Simulation summary

With DFT-PBE, we obtain for CsKSe (R-3m) a calculated band gap of 1.89 eV.
Calculations on Heusler Fe2VGa (non-spin-polarized) with DFT (r2SCAN) yield a calculated band gap of 0.08 eV.
With r²SCAN+rVV10, we obtain for monoclinic Pb2O3 (No. 14) a calculated band gap of 1.42 eV.
With HSEsol, we obtain for orthorhombic Li2ZnSiSe4 (No. 31) a calculated band gap of 2.96 eV.
With hybrid DFT (HSE06), we obtain for tetragonal LiBe3O2F3 (No. 119) a calculated band gap of 8.41 eV.
With r²SCAN+rVV10, we obtain for cubic CsAu2N (No. 227) a calculated band gap of 1.54 eV.
Calculations on rhombohedral ordered Na0.5Li0.5BaF3 (No. 148) with DFT-PBEsol yield a calculated band gap of 7.08 eV.
With r²SCAN+rVV10, we obtain for tetragonal ZrCuGe2 (No. 129) a calculated band gap of 0.00 eV.
With hybrid DFT (HSE06), we obtain for orthorhombic CsTaWO6 (No. 74) a calculated band gap of 4.22 eV. In the lab, CsTaWO6 (defect pyrochlore, Fd-3m) shows an optical gap of 3.8 eV (powder, undoped).
Calculations on rhombohedral BaPtF6 (No. 148) with DFT-PBE yield a calculated band gap of 2.54 eV.
With r²SCAN+U, we obtain for rhombohedral VSiO3 (No. 148) a calculated band gap of 3.59 eV.
With an optimally tuned hybrid with spin-orbit coupling, we obtain for triclinic ordered Sr0.5Ca0.5SiN2 (No. 2) a calculated band gap of 5.33 eV.
With DD-RSH-CAM with spin-orbit coupling, we obtain for monoclinic Ba(NH2)2 (No. 12) a calculated band gap of 5.56 eV.
Calculations on anticotunnite Li2S with DFT (r2SCAN) yield a calculated band gap of 4.54 eV.
With r²SCAN+U, we obtain for Cr3F8 (Pm) a calculated band gap of 2.63 eV.
With r²SCAN+rVV10, we obtain for BaMoO3Br2 (P3m1) a calculated band gap of 3.12 eV.